Calculated properties

Formula & Symmetry & System & Theory & Bader charge of Os (in the lowest state) [e] & Magnetic moment of Os (in the lowest state) [μB] & Relaxation volume (in the lowest state) [Å³] & Shortest Os-Ta distance (in the lowest state) [Å] \\
\hline
Ta & Im-3m, No. 229 & Os diffusion via vacancies, Ta-site substitutional–vacancy pair, vacancy also on the Ta site & r2SCAN & -1.98 & 0 & -12.9 & 2.78 \\